{"compound": "(100) silicon with a 2×1 dimer reconstruction and every dimer atom singly H-terminated", "system": "etch step H2O2(g) → H2O (near the surface, with no covalent bond to it) + O (on the site's neighbour Si and a further Si), with the surface's Si-Si and As-Si parted (the first reaction of H2O2 near the Si-Si back bond of (*Si)2(*SiH)SiH; doped with As; As in place of a subsurface Si, two bonds from the site), A_cell = 1.18 nm²", "method": "rev-vdW-DF2//r2SCAN+rVV10", "remark": "r2SCAN+rVV10 missed its lab check on barriers; a state is metallic, and so sensitive to the k-mesh; another bond may react more easily; for very heavy doping, and the dopant's effect is uncertain by about 0.1 eV", "activation barrier (from the adsorbed state) [eV]": 0.11, "transition-state energy (relative to the separated reactants) [eV]": -0.21, "reverse barrier [eV]": 3.74, "overall barrier (largest rise from any state to a later one) [eV]": 0.11}